compound & space group & case & theory & remark & result \\
\hline
TaMo5 & P-3m1 & - & EAM (force field) & - & B_0 258 GPa \\
Ba2UCu2Se5 & C2/m & substitutional I impurity at the Se site (ISe) (site 3 of 3), substituted fraction x = 1/15 & PBEsol & - & total spin moment m_s of the cell 7 μ_B; maximum local spin moment 2.078 μ_B \\
Sr2Pt4Zn3In & P-4m2 & - & r²SCAN & - & length of lattice vector a 4.307 Å; lattice parameter c 10.90 Å \\
TiWN & I4_1md & (110)-oriented surface, 7.4 Å thick & HSE06 & - & E_vac − E_F 3.5 eV \\
Sb3AsS6 & P2_1/m & freestanding sheet, 1 layer thick & HSEsol & - & EA 4.4 eV \\
CaPdAs2 & P2_1/m & - & AM05 & - & electronic density of states near the Fermi level (within about 0.4 eV) 0.349 states/eV per atom \\
ordered CdS0.8Se0.2 & I-4 & - & PET-MAD-S 1.6 (machine-learned potential) & - & wavenumber of the lowest-lying optical phonon at the Brillouin zone centre (negative if imaginary) 50.55 1/cm \\
ordered In0.5Ga0.5S0.75Se0.25 & - & freestanding sheet & HSE06@PBE & doubtful & EA 4.0 eV \\
Hf2PtSe4Te2 & - & neutral Te-on-Se antisite (site 2 of 4) in a sheet, 27-atom cell, from the pure elements & PBEsol & - & formation enthalpy 0.7 eV \\
ordered MoAs0.5P0.5 & P-6m2 & substitutional W impurity at the Mo site (WMo), substituted fraction x = 1/18 & r²SCAN & - & length of lattice vector a 3.283 Å; lattice parameter c 6.535 Å; doped-site bond distance d_avg, averaged over the 6 nearest neighbours 2.503 Å; ΔV_atom/V_atom 0.007 % \\
Sr2CuF6 & Cmce & neutral vacancy on the F sublattice (VF) (3-fold site), 36 atoms per supercell & r²SCAN & - & total spin moment m_s of the cell 3.001 μ_B; maximum local spin moment 0.717 μ_B \\
RbKNaSb & F-43m & (110)-oriented surface, 14.4 Å thick & HSE06 & - & mean nearest-neighbour distance 3.367 Å; film thickness measured between the outermost atomic centers 16.30 Å; shortest interatomic distance 3.144 Å \\
ordered CdS0.2Se0.2Te0.6 & Cm & - & PET-OMat-S (machine-learned potential) & - & B_0 39 GPa \\
A15 Mo3Sn & Pm-3n & Ge substituting for Mo, 1 in 24 & PET-MAD-S 1.6 (machine-learned potential) & - & energy of substitution 1.6 eV \\
TiIrRhIn & I-4m2 & Nb substituting for Ti, 1 in 8 & r2SCAN+rVV10 & - & electronic density of states near the Fermi level (within about 0.4 eV) 0.343 states/eV per atom \\
Cs5Nb2S4Cl9 & Immm & - & PBEsol+DMFT & - & largest lasting magnetic moment of any d shell in the paramagnetic regime 0.000 μ_B; largest instantaneous d-shell magnetic moment 1.563 μ_B \\
Ca4GeS5 & I4 & (100)-oriented surface, 17.7 Å thick & PBEsol & - & EA 2.5 eV \\
Li2BaSiTe4 & I-42m & neutral Si-on-Li antisite defect (SiLi), 32-atom supercell, referenced to the pure elements & PBEsol & - & formation enthalpy 3.3 eV \\
Heusler LiNi2Ge & Fm-3m & neutral vacancy on the Ge sublattice (VGe), 32-atom supercell, referenced to the pure elements & MS-B86bl & doubtful: it includes the strain energy of another functional's geometry & formation enthalpy 3.5 eV \\
CaYIr & F-43m & (110)-oriented surface, 16.6 Å thick & optB86b-vdW & - & EA 3.2 eV \\
Ba2InTe4 & P2_1/m & (001)-oriented surface, 9.3 Å thick & r²SCAN & - & surface formation energy 0.3 J/m^2 \\
Co3TlInO8 & Cm & - & r2SCAN+rVV10 & - & electronic density of states near the Fermi level (within about 0.4 eV) 0.515 states/eV per atom; spin polarization near the Fermi level -43.81 %; maximum local spin moment 0.321 μ_B; ΔE_mix vs. C2/m Co3In2O8 and C2/m Co3Tl2O8 4.594 meV per atom \\
Fe4Pt3Co & P-1 & - & HSE06 & - & magnetic moment per atom 2.0 Bohr magnetons per atom \\
RbAuBr4 & P2_1/c & (001)-oriented surface, 13.1 Å thick & sX-LDA & - & EA 5.6 eV \\